DFT results

[DD-PBE0 on HSE06 geometries] baddeleyite-type HfO2, N atom occupying an O lattice site next to a Ca atom occupying a Hf lattice site (NO–CaHf), charge -2, spin 1/2, on the O site with 4 Hf at a mean 2.20 Å, about C1 symmetry, nucleus: O with 4 Hf at 2.11 to 2.30 Å, 2.6 Å from the atom with the most spin (remark: the sign means little, as η is near 1): electric quadrupole interaction constant eQV_zz/h of O-17 = -0.77 MHz
[r²SCAN on HSE06 geometries] alpha-Al2O3, Y atom occupying an Al lattice site next to a La atom occupying an Al lattice site (YAl–LaAl), charge -1, spin 1/2, about C1 symmetry, nucleus: O with 3 Al at 1.78 to 1.97 Å and 1 La at 2.18 Å, 3.19 Å from the atom with the most spin: electric quadrupole interaction constant eQV_zz/h of O-17 = 3.61 MHz, spin-up minus spin-down electron count in the atom's Voronoi cell = 0.104 electrons